Relaxed structures from a DFT study of the etch step *Ga + *OH + HBr(g) → *Ga-Br + H2O(g) (HBr turning OH into H2O) on GaN(0001), with OH on three in four of the top Ga atoms and H2O on the rest

They can include metastable forms and reference structures, such as a clean host or a free molecule. Learned potentials proposed many of the starting structures, and made any amorphous part.

A slab (BrGa48H23N48O11), relaxed in r2SCAN+rVV10 with the first 57 atoms held:
131
Lattice="11.0056 0 0 -5.5028 9.5311 0 0 0 27.5" pbc="T T F"
H 1.828 0.011 6
H -0.904 1.588 6.001
H 1.827 3.166 6.001
H 7.331 3.188 6
H 4.599 4.765 6.001
H 7.33 6.343 6
H 1.828 6.365 6.001
H -0.904 7.942 6.001
H 1.828 9.52 6.001
N 7.339 0.003 7.021
N 4.586 1.588 6.954
N 10.085 1.588 7.021
N 1.836 3.18 7.021
N 7.339 3.174 7.02
N -0.917 4.766 6.954
N 4.582 4.765 7.021
N -3.667 6.357 7.02
N 1.836 6.351 7.021
N -0.921 7.942 7.021
N 4.586 7.943 6.954
N -3.667 9.528 7.02
Ga 3.708 0.068 7.604
Ga 0.917 1.588 7.64
Ga 6.341 1.589 7.604
Ga 3.708 3.109 7.604
Ga -1.795 3.245 7.604
Ga 0.839 4.766 7.604
Ga 6.42 4.765 7.64
Ga -1.795 6.286 7.604
Ga 3.708 6.422 7.604
Ga 0.917 7.943 7.641
Ga 6.342 7.943 7.604
Ga 3.708 9.463 7.603
N 3.668 0 9.56
N 9.171 0 9.56
N 0.917 1.589 9.56
N 6.42 1.589 9.56
N -1.834 3.177 9.56
N 3.668 3.177 9.56
N 0.917 4.766 9.56
N 6.42 4.766 9.56
N -1.834 6.354 9.56
N 3.668 6.354 9.56
N -4.586 7.943 9.56
N 0.917 7.943 9.56
Ga 1.834 0 10.198
Ga 7.337 0 10.198
Ga -0.917 1.589 10.198
Ga 4.586 1.589 10.198
Ga 1.834 3.177 10.198
Ga 7.337 3.177 10.198
Ga -0.917 4.766 10.198
Ga 4.586 4.766 10.198
Ga -3.669 6.354 10.198
Ga 1.834 6.354 10.198
Ga -0.917 7.943 10.198
Ga 4.586 7.943 10.198
N -0.916 1.604 12.132
N 4.583 1.593 12.143
N 1.834 3.177 12.144
N 7.337 3.163 12.142
N 4.591 4.77 12.14
N -3.662 6.342 12.137
N 1.827 6.356 12.15
N 4.586 7.952 12.131
N -3.671 9.526 12.127
N 1.825 9.52 12.145
N -0.918 4.772 12.154
N -0.908 7.942 12.15
Ga 3.664 0.001 12.783
Ga 9.169 0.018 12.767
Ga 0.916 1.578 12.776
Ga 6.414 1.575 12.805
Ga -1.838 3.184 12.801
Ga 3.671 3.181 12.78
Ga 0.915 4.765 12.796
Ga 6.431 4.752 12.785
Ga -1.834 6.363 12.806
Ga 3.668 6.367 12.764
Ga 0.918 7.94 12.835
Ga 6.424 7.933 12.767
N 3.65 0.007 14.707
N 9.181 0.035 14.691
N 0.925 1.572 14.701
N 3.67 3.205 14.74
N 6.432 4.737 14.72
N 3.684 6.385 14.704
N 6.424 7.918 14.697
N 6.4 1.559 14.75
N -1.843 3.196 14.752
N 0.918 4.755 14.763
N -1.841 6.37 14.765
N 0.925 7.926 14.804
Ga 1.832 3.151 15.313
Ga 4.605 4.791 15.284
Ga 4.598 7.983 15.27
Ga 7.36 -0.001 15.419
Ga -0.903 1.609 15.376
Ga 4.563 1.582 15.374
Ga 7.328 3.146 15.404
Ga -0.925 4.78 15.377
Ga 1.867 6.339 15.407
Ga 7.323 6.344 15.382
Ga -0.933 7.978 15.414
Ga -3.674 9.514 15.366
O 4.274 1.7 17.195
O -0.587 1.765 17.175
O 1.937 2.841 17.219
O 7.412 2.964 17.224
O 4.689 5.043 17.192
O 2.346 6.13 17.172
O 6.958 6.282 17.196
O 4.646 8.266 17.184
O -1.168 8.363 17.191
O -3.962 9.406 17.182
O 2.238 9.476 17.216
H 2.795 2.309 17.388
H 3.836 5.536 17.425
H 5.533 5.591 17.377
H 3.833 8.812 17.415
H 5.506 8.766 17.386
H 4.339 0.794 17.55
H 1.13 2.311 17.466
H 7.666 0.843 17.572
H -1.289 2.259 17.617
H 6.53 2.899 17.616
H -3.286 8.822 17.557
H 1.633 5.831 17.747
H 7.619 5.763 17.674
Br -0.84 5.029 17.752
H -0.794 7.702 17.784

A slab (BrGa48H23N48O11), relaxed in r2SCAN+rVV10 with the first 57 atoms held:
131
Lattice="11.0056 0 0 -5.5028 9.5311 0 0 0 27.5" pbc="T T F"
H 1.828 0.011 6
H -0.904 1.588 6.001
H 1.827 3.166 6.001
H 7.331 3.188 6
H 4.599 4.765 6.001
H 7.33 6.343 6
H 1.828 6.365 6.001
H -0.904 7.942 6.001
H 1.828 9.52 6.001
N 7.339 0.003 7.021
N 4.586 1.588 6.954
N 10.085 1.588 7.021
N 1.836 3.18 7.021
N 7.339 3.174 7.02
N -0.917 4.766 6.954
N 4.582 4.765 7.021
N -3.667 6.357 7.02
N 1.836 6.351 7.021
N -0.921 7.942 7.021
N 4.586 7.943 6.954
N -3.667 9.528 7.02
Ga 3.708 0.068 7.604
Ga 0.917 1.588 7.64
Ga 6.341 1.589 7.604
Ga 3.708 3.109 7.604
Ga -1.795 3.245 7.604
Ga 0.839 4.766 7.604
Ga 6.42 4.765 7.64
Ga -1.795 6.286 7.604
Ga 3.708 6.422 7.604
Ga 0.917 7.943 7.641
Ga 6.342 7.943 7.604
Ga 3.708 9.463 7.603
N 3.668 0 9.56
N 9.171 0 9.56
N 0.917 1.589 9.56
N 6.42 1.589 9.56
N -1.834 3.177 9.56
N 3.668 3.177 9.56
N 0.917 4.766 9.56
N 6.42 4.766 9.56
N -1.834 6.354 9.56
N 3.668 6.354 9.56
N -4.586 7.943 9.56
N 0.917 7.943 9.56
Ga 1.834 0 10.198
Ga 7.337 0 10.198
Ga -0.917 1.589 10.198
Ga 4.586 1.589 10.198
Ga 1.834 3.177 10.198
Ga 7.337 3.177 10.198
Ga -0.917 4.766 10.198
Ga 4.586 4.766 10.198
Ga -3.669 6.354 10.198
Ga 1.834 6.354 10.198
Ga -0.917 7.943 10.198
Ga 4.586 7.943 10.198
N -0.917 1.604 12.134
N 4.584 1.593 12.143
N 1.833 3.18 12.149
N 7.338 3.164 12.142
N 4.592 4.768 12.138
N 7.343 6.339 12.136
N 1.825 6.357 12.148
N -0.912 7.941 12.147
N 4.587 7.954 12.13
N -3.671 9.528 12.127
N 1.826 9.52 12.143
N -0.913 4.771 12.157
Ga 3.664 0.001 12.78
Ga 9.169 0.017 12.77
Ga 0.915 1.579 12.776
Ga 6.416 1.575 12.803
Ga -1.837 3.185 12.805
Ga 3.671 3.181 12.782
Ga 0.918 4.77 12.81
Ga 6.43 4.75 12.787
Ga -1.834 6.36 12.806
Ga 3.668 6.366 12.757
Ga -4.58 7.931 12.764
Ga 0.914 7.941 12.826
N 3.65 0.01 14.705
N 9.179 0.031 14.699
N 0.922 1.573 14.704
N 6.403 1.558 14.747
N 3.671 3.204 14.745
N 6.428 4.734 14.723
N 3.682 6.382 14.69
N 6.426 7.917 14.693
N -1.841 3.197 14.756
N 0.93 4.768 14.788
N -1.843 6.365 14.761
N 0.912 7.935 14.785
Ga 1.832 3.151 15.316
Ga 4.6 4.796 15.284
Ga 4.599 7.975 15.267
Ga -0.906 1.61 15.381
Ga 4.567 1.582 15.371
Ga 7.328 3.144 15.41
Ga -0.924 4.782 15.399
Ga 7.323 6.34 15.383
Ga 1.863 6.37 15.415
Ga -0.941 7.974 15.407
Ga -3.673 9.513 15.353
Ga 1.852 9.528 15.409
O -0.605 1.73 17.185
O 4.298 1.689 17.197
O 1.944 2.838 17.221
O 7.374 2.926 17.225
O 4.632 5.106 17.19
O 2.312 6.336 17.199
O 6.942 6.265 17.193
O -1.184 8.327 17.191
O 4.753 8.271 17.177
O -3.933 9.389 17.179
O 2.193 9.363 17.215
H 5.66 8.746 17.346
H 2.798 2.311 17.397
H 5.504 5.614 17.372
H 3.817 5.661 17.413
H 3.993 8.849 17.436
H 1.14 2.315 17.481
H -3.228 8.826 17.538
H 7.582 0.695 17.639
H 4.36 0.786 17.555
H -1.292 2.252 17.62
H 6.483 2.827 17.589
H 7.598 5.731 17.664
H 2.085 7.158 17.654
Br -0.898 4.998 17.754
H -0.905 7.598 17.759

A slab (BrGa48H23N48O11), relaxed in r2SCAN+rVV10 with the first 57 atoms held:
131
Lattice="11.0056 0 0 -5.5028 9.5311 0 0 0 27.5" pbc="T T F"
H 1.828 0.011 6
H -0.904 1.588 6.001
H 1.827 3.166 6.001
H 7.331 3.188 6
H 4.599 4.765 6.001
H 7.33 6.343 6
H 1.828 6.365 6.001
H -0.904 7.942 6.001
H 1.828 9.52 6.001
N 7.339 0.003 7.021
N 4.586 1.588 6.954
N 10.085 1.588 7.021
N 1.836 3.18 7.021
N 7.339 3.174 7.02
N -0.917 4.766 6.954
N 4.582 4.765 7.021
N -3.667 6.357 7.02
N 1.836 6.351 7.021
N -0.921 7.942 7.021
N 4.586 7.943 6.954
N -3.667 9.528 7.02
Ga 3.708 0.068 7.604
Ga 0.917 1.588 7.64
Ga 6.341 1.589 7.604
Ga 3.708 3.109 7.604
Ga -1.795 3.245 7.604
Ga 0.839 4.766 7.604
Ga 6.42 4.765 7.64
Ga -1.795 6.286 7.604
Ga 3.708 6.422 7.604
Ga 0.917 7.943 7.641
Ga 6.342 7.943 7.604
Ga 3.708 9.463 7.603
N 3.668 0 9.56
N 9.171 0 9.56
N 0.917 1.589 9.56
N 6.42 1.589 9.56
N -1.834 3.177 9.56
N 3.668 3.177 9.56
N 0.917 4.766 9.56
N 6.42 4.766 9.56
N -1.834 6.354 9.56
N 3.668 6.354 9.56
N -4.586 7.943 9.56
N 0.917 7.943 9.56
Ga 1.834 0 10.198
Ga 7.337 0 10.198
Ga -0.917 1.589 10.198
Ga 4.586 1.589 10.198
Ga 1.834 3.177 10.198
Ga 7.337 3.177 10.198
Ga -0.917 4.766 10.198
Ga 4.586 4.766 10.198
Ga -3.669 6.354 10.198
Ga 1.834 6.354 10.198
Ga -0.917 7.943 10.198
Ga 4.586 7.943 10.198
N -0.915 1.603 12.133
N 4.586 1.592 12.148
N 1.834 3.175 12.145
N 7.337 3.162 12.142
N 4.588 4.77 12.138
N -3.662 6.343 12.135
N 1.828 6.353 12.145
N -0.912 7.941 12.147
N 4.586 7.955 12.133
N -3.669 9.526 12.129
N 1.825 9.524 12.146
N -0.917 4.774 12.152
Ga 3.665 0 12.786
Ga 9.168 0.02 12.771
Ga 0.917 1.576 12.779
Ga 6.416 1.578 12.816
Ga -1.836 3.186 12.798
Ga 3.672 3.18 12.783
Ga 0.915 4.764 12.795
Ga 6.429 4.753 12.779
Ga -1.836 6.361 12.808
Ga 3.668 6.367 12.763
Ga -4.58 7.932 12.768
Ga 0.916 7.937 12.819
N 3.654 0.003 14.714
N 9.178 0.038 14.702
N 0.927 1.567 14.706
N -1.838 3.2 14.743
N 3.671 3.202 14.745
N 6.426 4.738 14.706
N 3.682 6.385 14.702
N 6.424 7.918 14.699
N 6.406 1.56 14.775
N 0.92 4.753 14.76
N -1.845 6.367 14.769
N 0.92 7.917 14.771
Ga 1.831 3.15 15.312
Ga 4.606 4.791 15.286
Ga 4.597 7.98 15.269
Ga -0.904 1.615 15.377
Ga 4.562 1.582 15.385
Ga 7.333 3.155 15.408
Ga -0.923 4.777 15.382
Ga 1.863 6.342 15.398
Ga 7.313 6.336 15.385
Ga -0.928 7.968 15.403
Ga -3.672 9.509 15.37
Ga 1.857 9.51 15.402
O -0.603 1.744 17.176
O 4.245 1.678 17.202
O 1.92 2.843 17.222
O 7.442 3.224 17.221
O 4.641 5.067 17.191
O 2.299 6.16 17.182
O 6.973 6.259 17.202
O 4.663 8.234 17.187
O -0.982 8.339 17.203
O -3.954 9.383 17.188
O 2.252 9.379 17.193
H 2.772 2.302 17.395
H 3.784 5.563 17.407
H 5.474 5.618 17.38
H 3.835 8.748 17.425
H 5.51 8.754 17.389
H 1.105 2.328 17.473
H 4.301 0.776 17.562
H 9.643 2.139 17.625
H 6.724 2.744 17.65
H 7.461 5.511 17.583
H -3.317 8.762 17.569
H 1.592 5.756 17.702
H -0.909 7.54 17.74
H 1.549 8.948 17.692
Br -0.805 5.019 17.753

A slab (BrGa48H23N48O11), relaxed in r2SCAN+rVV10 with the first 57 atoms held:
131
Lattice="11.0056 0 0 -5.5028 9.5311 0 0 0 27.5" pbc="T T F"
H 1.828 0.011 6
H -0.904 1.588 6.001
H 1.827 3.166 6.001
H 7.331 3.188 6
H 4.599 4.765 6.001
H 7.33 6.343 6
H 1.828 6.365 6.001
H -0.904 7.942 6.001
H 1.828 9.52 6.001
N 7.339 0.003 7.021
N 4.586 1.588 6.954
N 10.085 1.588 7.021
N 1.836 3.18 7.021
N 7.339 3.174 7.02
N -0.917 4.766 6.954
N 4.582 4.765 7.021
N -3.667 6.357 7.02
N 1.836 6.351 7.021
N -0.921 7.942 7.021
N 4.586 7.943 6.954
N -3.667 9.528 7.02
Ga 3.708 0.068 7.604
Ga 0.917 1.588 7.64
Ga 6.341 1.589 7.604
Ga 3.708 3.109 7.604
Ga -1.795 3.245 7.604
Ga 0.839 4.766 7.604
Ga 6.42 4.765 7.64
Ga -1.795 6.286 7.604
Ga 3.708 6.422 7.604
Ga 0.917 7.943 7.641
Ga 6.342 7.943 7.604
Ga 3.708 9.463 7.603
N 3.668 0 9.56
N 9.171 0 9.56
N 0.917 1.589 9.56
N 6.42 1.589 9.56
N -1.834 3.177 9.56
N 3.668 3.177 9.56
N 0.917 4.766 9.56
N 6.42 4.766 9.56
N -1.834 6.354 9.56
N 3.668 6.354 9.56
N -4.586 7.943 9.56
N 0.917 7.943 9.56
Ga 1.834 0 10.198
Ga 7.337 0 10.198
Ga -0.917 1.589 10.198
Ga 4.586 1.589 10.198
Ga 1.834 3.177 10.198
Ga 7.337 3.177 10.198
Ga -0.917 4.766 10.198
Ga 4.586 4.766 10.198
Ga -3.669 6.354 10.198
Ga 1.834 6.354 10.198
Ga -0.917 7.943 10.198
Ga 4.586 7.943 10.198
N -0.919 1.594 12.14
N 4.585 1.584 12.143
N 1.833 3.172 12.133
N 7.336 3.174 12.136
N -0.92 4.765 12.148
N 4.589 4.771 12.127
N -3.662 6.355 12.144
N 1.824 6.361 12.139
N 4.6 7.945 12.131
N 1.828 9.518 12.14
N 1.834 0.003 12.151
N -0.917 7.944 12.16
Ga 3.667 0.004 12.808
Ga 0.913 1.592 12.786
Ga 6.422 1.583 12.786
Ga 3.672 3.181 12.762
Ga 9.164 3.181 12.798
Ga 0.919 4.762 12.782
Ga 6.423 4.765 12.775
Ga -1.832 6.35 12.812
Ga 3.666 6.367 12.762
Ga -4.58 7.939 12.805
Ga 0.914 7.94 12.82
Ga 3.669 9.523 12.768
N 0.905 1.606 14.738
N 6.425 1.571 14.72
N 3.676 3.196 14.697
N 0.932 4.752 14.716
N 6.415 4.76 14.704
N 3.67 6.373 14.684
N 3.675 9.52 14.691
N 3.663 0.015 14.772
N 9.151 3.174 14.753
N -1.827 6.34 14.77
N -4.569 7.938 14.757
N 0.916 7.933 14.793
Ga 10.07 1.583 15.301
Ga 1.852 3.185 15.336
Ga 4.589 4.789 15.269
Ga 1.818 0.008 15.385
Ga 7.359 0.004 15.37
Ga 4.607 1.608 15.368
Ga 7.309 3.168 15.393
Ga -0.893 4.744 15.408
Ga 1.856 6.33 15.374
Ga 7.333 6.328 15.392
Ga -0.93 7.94 15.404
Ga 4.593 7.942 15.386
O 7.713 0.139 17.183
O 1.535 0.327 17.195
O 9.974 1.331 17.224
O 4.569 1.9 17.189
O 2.229 2.838 17.206
O 7.104 3.135 17.208
O -0.443 4.572 17.158
O 4.468 5.003 17.197
O 2.154 6.041 17.174
O 7.108 5.982 17.188
O 4.612 7.92 17.205
H 3.245 2.601 17.31
H 9.061 0.876 17.375
H 1.83 1.938 17.404
H 5.365 2.417 17.435
H 3.539 5.441 17.356
H -0.333 0.683 17.478
H 7.13 4.055 17.52
H 5.168 5.638 17.474
H 1.39 5.594 17.575
H 3.713 7.975 17.555
H 6.985 0.49 17.708
H -1.164 4.366 17.76
H -3.408 6.584 17.761
Br -1.08 7.985 17.76
H -3.43 9.307 17.778
